Formula; System; Theory; Average DOS within approximately ±0.2 eV of the Fermi level [states/eV per atom]
ordered TaW4.5Mo0.5; (10-10) surface slab, about 8 Å thick ({211} on the underlying cubic axes); DFT (r2SCAN); 0.708